Relaxed structures from a DFT study of Bi on Y's site in Y2O3 (Ia-3)

They can include metastable forms and reference structures, such as a clean host or a free molecule. Learned potentials proposed many of the starting structures, and made any amorphous part.

A periodic cell (BiO96Y63, charge -4), relaxed in HSE06:
160
Lattice="0 -10.6089 -10.6089 -10.6089 10.6089 0 10.6089 0 -10.6089" pbc="T T T"
Y 5.287 -5.289 -21.211
O 6.745 -6.674 -20.203
O 9.248 -8.791 -19.638
O 1.786 -1.599 -19.04
Y 7.607 -5.338 -18.588
Y -2.375 0.114 -18.529
Y 5.313 -2.644 -18.214
Y -0.015 2.667 -18.225
O 9.225 -6.319 -17.379
O 3.906 -4.269 -17.44
O 1.411 1.083 -17.394
O 6.338 -6.812 -17.319
O 0.992 -3.903 -17.305
O -1.025 -1.46 -17.206
O 6.78 -3.951 -16.974
O 3.91 -1.384 -16.879
O -1.443 1.411 -16.835
Y 2.615 -2.987 -16.005
Y 7.951 -7.604 -15.917
Y 5.276 -5.312 -15.941
Y -2.638 -2.267 -15.9
Y 0.028 0.008 -15.931
Y 2.671 2.326 -15.901
O 3.786 -6.69 -14.887
O 9.092 -3.957 -14.915
O -1.489 -3.898 -14.854
O 1.51 -1.38 -14.87
O -3.83 1.385 -14.869
O 4.238 -3.817 -14.579
O 3.919 -9.563 -14.46
O 6.642 -6.369 -14.459
O 1.384 -4.241 -14.451
O -4.261 -1.479 -14.502
O 6.358 -1.523 -14.545
O 1.076 1.498 -14.523
O -1.048 3.792 -14.539
O -1.368 -1.024 -14.392
O 3.926 1.051 -14.404
Y 5.268 -7.962 -13.617
Y 0.007 -2.644 -13.618
Y 2.997 -5.284 -13.275
Y -3.006 0.006 -13.258
Y 2.313 -0.007 -13.265
Y -2.32 5.253 -13.284
Y -2.28 -5.287 -13.23
Y 7.686 -0.041 -13.199
Y 0.052 -7.946 -12.935
Y 5.298 -2.659 -12.933
Y -5.323 -2.616 -12.864
Y 0 2.631 -12.921
O 1.394 -6.22 -12.067
O 6.664 -4.296 -12.136
O -3.921 -4.241 -12.084
O 3.894 -1.069 -12.108
O -6.601 -0.971 -12.094
O -1.375 1.017 -12.094
O 1.391 4.214 -12.133
O -1.036 6.582 -12.112
O 4.278 -6.769 -12.004
O -1.034 -3.758 -11.977
O 1.044 -1.493 -11.989
O 6.226 1.434 -11.968
O -4.245 1.52 -12
O 4.26 3.838 -11.988
O 1.766 -9.026 -11.943
O 3.811 -3.921 -11.662
O 6.706 -1.436 -11.664
O 1.486 1.361 -11.658
O -1.506 3.85 -11.68
O -1.479 -6.551 -11.578
O -3.782 -1.361 -11.635
Bi -0.354 9.698 -10.853
Y 7.973 2.342 -10.666
Y -2.603 7.589 -10.664
Y 2.657 -7.608 -10.631
Y 0.018 -5.287 -10.59
Y -2.653 -2.994 -10.601
Y 2.655 -2.309 -10.61
Y -5.319 0.025 -10.602
Y 0.001 -0.008 -10.611
Y 5.313 -0.036 -10.604
Y -2.653 2.293 -10.607
Y 2.649 2.989 -10.619
Y -5.296 5.308 -10.609
Y -0.004 5.283 -10.638
Y -8.026 -2.326 -10.458
O -1.484 -1.378 -9.569
O 3.765 1.36 -9.569
O -3.812 3.906 -9.561
O 1.531 6.517 -9.631
O 1.515 -3.903 -9.533
O -6.788 1.401 -9.529
O 1.073 -6.769 -9.212
O -4.248 -3.824 -9.219
O -6.21 -1.45 -9.228
O 4.235 -1.522 -9.214
O -1.046 1.474 -9.234
O 1.034 3.739 -9.242
O -1.393 6.226 -9.17
O -4.297 6.74 -9.216
O -1.38 -4.238 -9.093
O 1.376 -1.045 -9.126
O 6.582 1.036 -9.114
O -3.915 1.064 -9.099
O 3.904 4.244 -9.13
O -6.654 4.279 -9.097
O -2.063 9.045 -9.14
Y 0.004 -2.65 -8.299
Y 5.282 2.641 -8.335
Y -5.301 2.66 -8.282
Y -0.083 7.967 -8.289
Y -2.308 -0.001 -7.959
Y 2.998 -0.012 -7.958
Y -3.005 5.3 -7.965
Y 2.267 5.283 -7.978
Y 2.331 -5.299 -7.946
Y -7.565 -0.025 -7.887
Y -0.017 2.644 -7.608
Y -5.252 7.971 -7.615
O -3.904 -1.047 -6.796
O 1.367 1.031 -6.836
O -1.395 4.244 -6.779
O -6.655 6.358 -6.778
O 1.051 -3.812 -6.688
O -1.057 -1.5 -6.719
O 4.247 1.482 -6.697
O -4.254 3.824 -6.651
O -3.946 9.604 -6.718
O -6.305 1.517 -6.629
O 3.822 -1.388 -6.351
O -1.516 1.381 -6.364
O 1.466 3.893 -6.353
O -9.086 3.956 -6.327
O -3.788 6.703 -6.336
Y -2.655 -2.321 -5.32
Y -5.263 0.004 -5.264
Y -0.013 -0.01 -5.312
Y 5.287 -0.006 -5.291
Y 2.627 2.286 -5.322
Y -10.601 5.306 -5.3
Y -5.283 5.323 -5.276
Y -0.011 5.304 -5.308
Y -7.963 7.612 -5.297
Y -2.634 2.992 -5.242
O 1.455 -1.382 -4.371
O -3.826 1.383 -4.258
O -6.779 3.949 -4.242
O 1.009 1.493 -4.011
O -1.401 -1.067 -3.9
O -1.021 3.881 -3.917
O -6.342 6.818 -3.898
O -3.908 4.272 -3.783
O -9.222 6.327 -3.834
Y -0.046 -2.66 -2.987
Y -5.286 2.634 -2.977
Y 2.326 -0.009 -2.651
Y -7.61 5.341 -2.628
O -1.687 1.553 -1.933
O -9.192 8.848 -1.629
O -6.78 6.713 -1.003

A periodic cell (BiO96Y63, charge -2), relaxed in HSE06:
160
Lattice="0 -10.6089 -10.6089 -10.6089 10.6089 0 10.6089 0 -10.6089" pbc="T T T"
O 6.798 -6.682 -20.173
O 9.51 -9.132 -19.813
O 1.368 -1.055 -19.681
Y 7.61 -5.301 -18.563
Y -2.303 -0.001 -18.564
Y 5.303 -2.638 -18.219
Y 0 2.646 -18.241
O 9.225 -6.357 -17.411
O 3.924 -4.255 -17.406
O 1.376 1.047 -17.393
O 6.342 -6.793 -17.3
O 1.038 -3.815 -17.282
O -1.032 -1.493 -17.28
O 6.8 -3.918 -16.959
O 3.812 -1.378 -16.941
O -1.487 1.378 -16.945
Y 7.951 -7.608 -15.905
Y 0.006 -5.318 -15.897
Y 5.312 -5.305 -15.905
Y 2.652 -3.001 -15.915
Y -2.641 -2.312 -15.914
Y -0.001 0.005 -15.915
Y 5.3 0.002 -15.913
Y 2.646 2.303 -15.915
O 3.808 -6.664 -14.876
O -1.485 -3.92 -14.866
O 9.12 -3.922 -14.882
O 1.494 -1.378 -14.867
O -3.779 1.37 -14.874
O 4.034 -9.517 -14.65
O 4.262 -3.802 -14.537
O -4.247 -1.497 -14.547
O 6.335 -1.49 -14.538
O 1.044 1.489 -14.528
O -1.043 3.81 -14.534
O 6.681 -6.347 -14.43
O 1.382 -4.249 -14.425
O -1.37 -1.049 -14.423
O 3.919 1.043 -14.416
Y 5.264 -7.98 -13.573
Y 0.003 -2.653 -13.609
Y -2.303 -5.303 -13.255
Y 3.013 -5.295 -13.259
Y -2.986 0.002 -13.263
Y 2.301 0.002 -13.26
Y 7.584 0.002 -13.263
Y -2.302 5.312 -13.27
Bi 2.746 -10.15 -12.936
Y -0.019 -7.963 -12.887
Y -5.284 -2.679 -12.92
Y 5.302 -2.647 -12.913
Y 0 2.654 -12.912
O 1.394 -6.325 -12.113
O -3.919 -4.268 -12.085
O 6.678 -4.248 -12.108
O 3.92 -1.035 -12.103
O -1.357 1.038 -12.101
O 1.386 4.251 -12.1
O 4.325 -6.679 -12.002
O -1.044 -3.808 -11.989
O 1.043 -1.487 -11.992
O -6.597 -1.182 -12.01
O -4.19 1.506 -11.995
O 6.321 1.493 -11.983
O 4.262 3.803 -11.986
O -1.082 6.751 -12.006
O -3.788 -1.374 -11.664
O 6.788 -1.382 -11.651
O 1.492 1.379 -11.654
O -1.48 3.916 -11.657
O -1.504 -6.675 -11.641
O 3.816 -3.891 -11.65
O 1.197 -9.077 -11.353
Y 2.709 -7.642 -10.67
Y 0.016 -5.314 -10.604
Y 5.309 -5.283 -10.603
Y -2.65 -2.991 -10.606
Y -7.982 -2.339 -10.597
Y 2.647 -2.3 -10.609
Y 10.559 -0.067 -10.63
Y 0 -0.001 -10.604
Y 5.299 -0.003 -10.608
Y -5.339 0.057 -10.64
Y -2.64 2.309 -10.606
Y 7.955 2.295 -10.606
Y 2.647 3 -10.61
Y 0.002 5.318 -10.629
Y 5.303 5.301 -10.607
Y -2.642 7.599 -10.623
O 1.491 -3.916 -9.577
O -1.485 -1.377 -9.569
O 3.805 1.374 -9.587
O -3.801 3.934 -9.558
O -6.789 1.395 -9.493
O 1.492 6.658 -9.534
O -1.538 9.2 -9.518
O 1.041 -6.772 -9.22
O -4.263 -3.812 -9.227
O -6.352 -1.468 -9.2
O 4.26 -1.5 -9.236
O -1.034 1.488 -9.232
O 1.039 3.808 -9.237
O -4.237 6.802 -9.225
O -1.381 -4.253 -9.114
O 1.379 -1.048 -9.119
O 6.67 1.036 -9.118
O -3.921 1.063 -9.12
O -6.669 4.259 -9.13
O 3.921 4.257 -9.121
O -1.373 6.333 -9.126
Y -0.003 -2.647 -8.286
Y -5.301 2.656 -8.296
Y 5.304 2.651 -8.323
Y -0.003 7.95 -8.298
Y 2.3 -5.326 -7.977
Y -7.614 -0.002 -7.955
Y 3.002 -0.007 -7.955
Y -2.991 5.305 -7.956
Y 2.303 5.304 -7.957
Y -2.304 0.007 -7.949
Y -0.005 2.652 -7.608
Y -5.301 7.942 -7.617
O -3.934 -1.032 -6.792
O 1.385 1.06 -6.821
O 4.278 1.475 -6.759
O -1.377 4.273 -6.785
O -6.669 6.325 -6.822
O -3.899 9.529 -6.822
O 1.041 -3.867 -6.722
O -1.077 -1.471 -6.702
O -6.345 1.5 -6.662
O -4.252 3.818 -6.68
O 3.844 -1.396 -6.372
O -1.512 1.404 -6.367
O 1.486 3.945 -6.375
O -9.118 3.91 -6.349
O -3.807 6.677 -6.343
Y 5.351 -0.006 -5.369
Y 0.003 -5.302 -5.306
Y -2.633 -2.29 -5.301
Y 2.655 2.329 -5.347
Y -2.652 3.007 -5.299
Y -5.31 5.303 -5.309
Y -7.975 7.597 -5.325
Y 0.034 0.03 -5.244
O 1.259 -1.578 -4.572
O -3.827 1.391 -4.261
O -6.794 3.916 -4.263
O 1.014 1.701 -4.001
O -1.086 3.846 -3.911
O -6.337 6.779 -3.925
O -1.411 -1.016 -3.797
O -3.938 4.27 -3.804
O -9.215 6.302 -3.814
Y 0.051 -2.601 -3.017
Y -5.311 2.654 -3.001
Y -7.605 5.301 -2.656
O -1.444 1.035 -1.497
O -9.704 8.899 -1.19
O -6.796 6.645 -1.036

A periodic cell (BiO96Y63, charge -1, net moment 1 μB), relaxed in HSE06:
160
Lattice="0 -10.6089 -10.6089 -10.6089 10.6089 0 10.6089 0 -10.6089" pbc="T T T"
O 6.793 -6.683 -20.174
O 9.565 -9.119 -19.833
O 1.387 -1.046 -19.733
Y 7.61 -5.304 -18.567
Y -2.302 -0.003 -18.564
Y 5.309 -2.654 -18.219
Y -0.006 2.655 -18.21
O 9.225 -6.347 -17.4
O 3.925 -4.26 -17.427
O 1.379 1.04 -17.406
O 6.354 -6.797 -17.306
O 1.046 -3.82 -17.3
O -1.04 -1.493 -17.292
O 6.803 -3.921 -16.967
O 3.82 -1.387 -16.96
O -1.492 1.378 -16.955
Y 7.953 -7.604 -15.913
Y 5.302 -5.302 -15.922
Y 2.654 -3.001 -15.927
Y -2.655 -2.297 -15.907
Y 0 0 -15.913
Y 5.305 -0.002 -15.912
Y 2.65 2.302 -15.916
O 3.827 -6.687 -14.905
O -1.49 -3.92 -14.869
O 9.123 -3.926 -14.871
O 1.492 -1.379 -14.873
O -3.812 1.383 -14.868
O 4.264 -3.807 -14.588
O 6.688 -6.337 -14.452
O -4.262 -1.486 -14.53
O 6.35 -1.469 -14.544
O 1.042 1.492 -14.536
O -1.045 3.812 -14.531
O 3.926 -9.566 -14.427
O 1.365 -4.255 -14.446
O -1.378 -1.042 -14.421
O 3.92 1.044 -14.423
Y 5.314 -7.942 -13.597
Y 0.003 -2.65 -13.611
Y -2.305 -5.301 -13.259
Y 2.952 -5.315 -13.286
Y -3.005 0 -13.258
Y 2.297 0.006 -13.258
Y 7.606 0.01 -13.258
Y -2.316 5.295 -13.246
Y -0.009 -7.954 -12.91
Y -5.305 -2.654 -12.914
Y 5.268 -2.619 -12.946
Y 0 2.656 -12.909
O 6.75 -4.07 -12.211
O 4.071 -6.906 -12.054
O 1.325 -6.342 -12.1
O -3.926 -4.261 -12.097
O -6.688 -1.054 -12.107
O 3.917 -0.998 -12.09
O -1.383 1.045 -12.101
O 1.392 4.255 -12.102
O -1.049 -3.806 -11.991
O 1.04 -1.485 -11.992
O -4.272 1.461 -11.993
O 6.346 1.51 -11.987
O 4.261 3.816 -11.988
O -1.009 6.782 -11.991
O 3.714 -3.865 -11.832
O 1.469 -9.24 -11.654
O -1.51 -6.682 -11.65
O -3.811 -1.392 -11.658
O 1.486 1.384 -11.652
O 6.796 -1.325 -11.646
O -1.461 3.921 -11.641
Bi -5.13 5.13 -10.784
Y 0.002 -10.607 -10.61
Y 2.62 -7.641 -10.573
Y -0.005 -5.304 -10.608
Y -2.652 -3 -10.609
Y -7.955 -2.306 -10.614
Y 2.663 -2.326 -10.629
Y -5.307 -0.009 -10.606
Y 0 0 -10.607
Y 5.304 0.005 -10.608
Y -2.667 2.316 -10.618
Y 7.954 2.305 -10.606
Y 2.654 2.999 -10.608
Y 0.009 5.307 -10.607
Y -2.627 7.657 -10.619
O 1.495 -3.931 -9.566
O -1.486 -1.384 -9.566
O -6.802 1.325 -9.569
O 3.81 1.384 -9.558
O 1.514 6.684 -9.564
O -1.468 9.244 -9.559
O -3.703 3.859 -9.374
O 0.998 -6.785 -9.222
O -4.258 -3.817 -9.231
O -6.349 -1.513 -9.23
O 4.261 -1.495 -9.236
O -1.043 1.486 -9.231
O 1.054 3.806 -9.225
O -4.082 6.895 -9.17
O -1.384 -4.254 -9.115
O 1.38 -1.048 -9.121
O -3.922 1.009 -9.132
O 6.687 1.049 -9.111
O 3.927 4.258 -9.121
O -1.325 6.345 -9.112
O -6.744 4.082 -9.019
Y 0.009 -2.658 -8.305
Y -5.294 2.627 -8.257
Y 5.305 2.652 -8.305
Y 0.013 7.955 -8.305
Y 2.326 -5.324 -7.967
Y -7.608 -0.013 -7.959
Y -2.301 -0.002 -7.963
Y 3.001 -0.009 -7.962
Y 2.306 5.3 -7.959
Y -2.967 5.341 -7.924
Y -0.005 2.651 -7.609
Y -5.285 7.946 -7.631
O -3.92 -1.043 -6.794
O 1.379 1.041 -6.798
O -1.369 4.259 -6.774
O -6.678 6.348 -6.8
O -3.921 9.569 -6.79
O 1.048 -3.816 -6.684
O -1.041 -1.494 -6.683
O -6.354 1.468 -6.67
O 4.261 1.486 -6.689
O -4.268 3.813 -6.629
O 3.816 -1.38 -6.352
O -1.493 1.38 -6.347
O -9.124 3.921 -6.344
O 1.49 3.92 -6.347
O -3.824 6.692 -6.303
Y 0 -5.303 -5.304
Y -2.651 -2.305 -5.299
Y 0.001 -0.001 -5.305
Y 5.303 0 -5.305
Y 2.659 2.3 -5.307
Y -2.655 3.003 -5.295
Y -5.305 5.305 -5.299
Y -0.002 5.304 -5.306
Y -7.951 7.608 -5.314
O 1.494 -1.379 -4.264
O -3.819 1.387 -4.258
O -6.803 3.922 -4.255
O 1.043 1.493 -3.925
O -1.046 3.82 -3.918
O -6.355 6.799 -3.921
O -1.38 -1.042 -3.812
O -3.927 4.263 -3.794
O -9.225 6.348 -3.818
Y 0.002 -2.659 -3.004
Y -5.308 2.655 -2.999
Y 2.305 0.005 -2.653
Y -7.609 5.305 -2.653
O -1.387 1.046 -1.485
O -9.566 9.119 -1.384
O -6.792 6.682 -1.046
Y -5.304 5.304 -0.001

A periodic cell (BiO96Y63, charge +1, net moment 1 μB), relaxed in HSE06:
160
Lattice="0 -10.6089 -10.6089 -10.6089 10.6089 0 10.6089 0 -10.6089" pbc="T T T"
O 6.787 -6.685 -20.172
O 9.563 -9.126 -19.838
O 1.381 -1.064 -19.727
Y 7.61 -5.304 -18.564
Y -2.31 0.004 -18.563
Y 5.309 -2.65 -18.217
Y 0 2.651 -18.219
O 9.229 -6.35 -17.396
O 3.924 -4.263 -17.405
O 1.38 1.041 -17.405
O 6.348 -6.796 -17.292
O 1.053 -3.812 -17.31
O -1.042 -1.492 -17.294
O 6.796 -3.925 -16.955
O 3.817 -1.382 -16.96
O -1.492 1.379 -16.958
Y 7.954 -7.614 -15.918
Y -0.004 -5.301 -15.91
Y 5.304 -5.304 -15.913
Y 2.655 -2.995 -15.909
Y -2.654 -2.304 -15.909
Y 0 0 -15.913
Y 2.654 2.304 -15.918
O 3.813 -6.684 -14.872
O -1.488 -3.923 -14.872
O 1.492 -1.379 -14.869
O -3.817 1.382 -14.867
O 9.118 -3.923 -14.85
O 4.26 -3.813 -14.535
O -4.259 -1.488 -14.532
O 6.351 -1.487 -14.532
O 1.042 1.492 -14.533
O -1.053 3.813 -14.517
O 3.923 -9.563 -14.425
O 6.685 -6.346 -14.422
O 1.38 -4.259 -14.431
O -1.38 -1.041 -14.422
O 3.923 1.046 -14.426
Y 5.3 -7.959 -13.609
Y 0 -2.651 -13.608
Y -2.303 -5.304 -13.259
Y 2.999 -5.305 -13.262
Y -3.002 0.001 -13.263
Y 2.31 -0.004 -13.264
Y 7.608 0.004 -13.264
Y -2.318 5.306 -13.292
Y 0 -7.955 -12.912
Y -5.295 -2.648 -12.913
Y 5.3 -2.65 -12.918
Y -0.001 2.622 -12.927
O 1.381 -6.349 -12.1
O -3.927 -4.262 -12.096
O 6.701 -4.252 -12.101
O -6.686 -1.042 -12.1
O 3.926 -1.044 -12.101
O -1.381 1.064 -12.1
O 1.364 4.29 -12.088
O 4.263 -6.792 -11.99
O -1.045 -3.814 -11.99
O 1.046 -1.483 -11.989
O -4.259 1.492 -11.985
O 6.346 1.491 -11.989
O 4.24 3.814 -11.99
O -1.014 6.783 -11.973
O 1.487 -9.231 -11.651
O -1.491 -6.686 -11.654
O 3.822 -3.924 -11.655
O -3.813 -1.379 -11.654
O 6.796 -1.381 -11.651
O 1.492 1.397 -11.662
O -1.479 3.941 -11.623
Y 2.65 -7.608 -10.609
Y -5.301 -5.3 -10.605
Y 0 -5.304 -10.609
Y 5.301 -5.309 -10.613
Y -2.65 -3.001 -10.608
Y -7.942 -2.285 -10.632
Y 2.653 -2.306 -10.608
Y -5.304 0 -10.609
Y 0.004 -0.003 -10.605
Y 5.304 0 -10.609
Y -2.667 2.286 -10.586
Y 7.955 2.306 -10.609
Y 2.683 2.986 -10.61
Bi 0 5.305 -10.609
Y -2.683 7.623 -10.608
O 1.491 -3.923 -9.564
O -1.487 -1.378 -9.567
O -6.796 1.379 -9.564
O 3.812 1.381 -9.567
O -3.815 3.919 -9.564
O 1.479 6.669 -9.595
O -1.492 9.212 -9.556
O 1.045 -6.795 -9.228
O -4.263 -3.817 -9.228
O -6.35 -1.492 -9.233
O 4.263 -1.491 -9.229
O -1.045 1.489 -9.223
O 1.014 3.826 -9.245
O -4.24 6.795 -9.228
O -1.381 -4.259 -9.118
O 1.382 -1.042 -9.121
O -3.923 1.042 -9.118
O 6.683 1.044 -9.117
O -6.682 4.262 -9.122
O 3.908 4.252 -9.117
O -1.364 6.319 -9.13
Y 0 -2.654 -8.306
Y -5.314 2.648 -8.305
Y 5.309 2.65 -8.299
Y 0.001 7.987 -8.291
Y 2.303 -5.305 -7.959
Y -7.607 -0.001 -7.955
Y -2.304 -0.01 -7.953
Y 3.001 -0.004 -7.954
Y -3.019 5.282 -7.942
Y 2.318 5.303 -7.926
Y -0.023 2.637 -7.59
Y -5.303 7.958 -7.607
O -3.923 -1.046 -6.793
O 1.376 1.046 -6.797
O -1.386 4.26 -6.794
O -6.683 6.349 -6.796
O -3.923 9.562 -6.792
O 1.042 -3.817 -6.682
O -1.045 -1.491 -6.683
O -6.35 1.488 -6.686
O 4.258 1.487 -6.686
O -4.263 3.813 -6.685
O 3.816 -1.382 -6.35
O 1.491 3.923 -6.368
O -3.813 6.681 -6.35
O -1.491 1.381 -6.346
O -9.121 3.923 -6.346
Y -2.654 -2.303 -5.303
Y -5.305 0 -5.304
Y 0 0 -5.305
Y 5.305 0 -5.305
Y 2.654 2.303 -5.306
Y -2.656 3.001 -5.295
Y -10.604 5.301 -5.308
Y -5.305 5.305 -5.304
Y -7.953 7.608 -5.314
O 1.491 -1.381 -4.263
O -3.816 1.382 -4.259
O -6.796 3.928 -4.259
O 1.045 1.491 -3.926
O -1.042 3.817 -3.927
O -6.346 6.796 -3.923
O -1.376 -1.046 -3.813
O -3.926 4.26 -3.813
O -9.223 6.349 -3.815
Y 0.023 -2.637 -3.019
Y -5.306 2.651 -3.002
Y 2.304 0.01 -2.656
Y -7.59 5.327 -2.667
O -1.382 1.042 -1.488
O -9.564 9.12 -1.386
O -6.794 6.69 -1.045
Y -0.004 0.003 -0.004

A periodic cell (BiO96Y63, charge +2), relaxed in HSE06:
160
Lattice="0 -10.6089 -10.6089 -10.6089 10.6089 0 10.6089 0 -10.6089" pbc="T T T"
O 6.805 -6.69 -20.177
O 9.703 -9.213 -19.906
O 1.312 -0.905 -19.822
Y 7.61 -5.296 -18.562
Y -2.314 -0.008 -18.526
Y 5.298 -2.655 -18.217
Y 0.045 2.671 -18.194
O 9.238 -6.356 -17.413
O 3.922 -4.255 -17.397
O 1.39 1.041 -17.398
O 6.354 -6.788 -17.296
O 1.041 -3.804 -17.299
O -1.057 -1.495 -17.34
O 6.791 -3.92 -16.962
O 3.805 -1.371 -16.964
O -1.494 1.381 -17.016
Y 7.954 -7.608 -15.92
Y 5.305 -5.304 -15.913
Y 2.656 -2.999 -15.905
Y -2.658 -2.315 -15.91
Y 0.008 -0.006 -15.907
Y 2.66 2.303 -15.896
O 3.821 -6.687 -14.864
O -1.495 -3.93 -14.871
O 9.118 -3.919 -14.871
O 1.482 -1.382 -14.874
O -3.81 1.378 -14.876
O 4.256 -3.818 -14.529
O -4.262 -1.495 -14.539
O 6.347 -1.491 -14.527
O 1.038 1.484 -14.538
O -1.045 3.811 -14.538
O 3.919 -9.568 -14.413
O 6.689 -6.353 -14.427
O 1.378 -4.267 -14.419
O -1.382 -1.048 -14.443
O 3.929 1.045 -14.42
Y 5.313 -7.953 -13.608
Y -0.001 -2.656 -13.607
Y -2.315 -5.301 -13.267
Y 3.001 -5.311 -13.264
Y -2.998 -0.001 -13.265
Y 2.303 -0.001 -13.257
Y 7.585 -0.045 -13.28
Y -2.303 5.287 -13.269
Y -0.008 -7.917 -12.922
Y -5.302 -2.658 -12.924
Y 5.287 -2.66 -12.912
Y 0.001 2.648 -12.912
O 1.381 -6.407 -12.103
O -3.93 -4.262 -12.104
O 6.69 -4.262 -12.1
O -6.731 -1.057 -12.104
O 3.929 -1.038 -12.093
O -1.382 1.045 -12.101
O 1.382 4.265 -12.091
O 4.253 -6.804 -11.98
O -1.048 -3.834 -11.991
O 1.045 -1.492 -11.991
O -4.266 1.482 -11.991
O 6.407 1.495 -11.99
O 4.267 3.81 -11.987
O -1.041 6.789 -11.999
O -1.495 -6.731 -11.666
O 3.811 -3.929 -11.654
O -3.834 -1.382 -11.656
O 1.492 1.382 -11.654
O 6.79 -1.39 -11.65
O -1.484 3.929 -11.647
O 1.396 -9.297 -11.515
Y -2.671 7.585 -10.654
Y 2.671 -7.585 -10.564
Y -0.006 -5.298 -10.601
Y 5.304 -5.304 -10.609
Y -2.656 -2.998 -10.61
Y -7.917 -2.313 -10.617
Y 2.648 -2.303 -10.608
Y -5.299 0.008 -10.615
Y 0 0 -10.609
Y 5.299 -0.008 -10.603
Y -2.648 2.303 -10.61
Y 7.917 2.314 -10.601
Y 2.656 2.998 -10.608
Y 0.006 5.298 -10.616
O -1.396 9.297 -9.703
O 1.484 -3.929 -9.571
O -1.492 -1.382 -9.564
O -6.79 1.39 -9.568
O 3.834 1.382 -9.561
O -3.811 3.929 -9.564
O 1.495 6.731 -9.552
O 1.041 -6.789 -9.219
O -4.267 -3.81 -9.231
O -6.407 -1.495 -9.228
O 4.266 -1.482 -9.227
O -1.045 1.492 -9.227
O 1.048 3.834 -9.227
O -4.253 6.804 -9.238
O -1.382 -4.265 -9.127
O 1.382 -1.045 -9.117
O -3.929 1.038 -9.125
O 6.731 1.057 -9.114
O -6.69 4.262 -9.118
O 3.93 4.262 -9.114
O -1.381 6.407 -9.114
Y -0.001 -2.648 -8.306
Y -5.287 2.66 -8.306
Y 5.302 2.658 -8.294
Y 0.008 7.917 -8.295
Y -2.303 0.001 -7.961
Y 2.998 0.001 -7.953
Y -3.001 5.311 -7.954
Y 2.315 5.301 -7.951
Y 2.303 -5.287 -7.949
Y -7.585 0.045 -7.938
Y 0.001 2.656 -7.611
Y -5.313 7.953 -7.61
O -3.929 -1.045 -6.798
O 1.382 1.048 -6.775
O -1.378 4.267 -6.798
O -6.689 6.353 -6.791
O -3.919 9.568 -6.805
O 1.045 -3.811 -6.679
O -1.038 -1.484 -6.68
O -6.347 1.491 -6.69
O 4.262 1.495 -6.679
O -4.256 3.818 -6.689
O -3.821 6.687 -6.354
O 3.81 -1.378 -6.342
O -1.482 1.382 -6.344
O -9.118 3.919 -6.347
O 1.495 3.93 -6.347
Y 0 -5.304 -5.304
Y -2.66 -2.303 -5.322
Y -5.304 0 -5.304
Y -0.008 0.006 -5.31
Y 5.304 0 -5.304
Y 2.658 2.315 -5.308
Y -2.656 2.999 -5.313
Y -5.305 5.304 -5.305
Y 0 5.304 -5.304
Y -7.954 7.608 -5.298
O -3.805 1.371 -4.254
O -6.791 3.92 -4.256
O 1.494 -1.381 -4.202
O 1.057 1.495 -3.878
O -1.041 3.804 -3.919
O -6.354 6.788 -3.922
O -1.39 -1.041 -3.819
O -3.922 4.255 -3.821
O -9.238 6.356 -3.805
Y -0.045 -2.671 -3.023
Y -5.298 2.655 -3.001
Y 2.314 0.008 -2.692
Y -7.61 5.296 -2.656
O -1.312 0.905 -1.396
O -9.703 9.213 -1.312
O -6.805 6.69 -1.041
Bi 0 0 0
Y -5.305 5.304 0
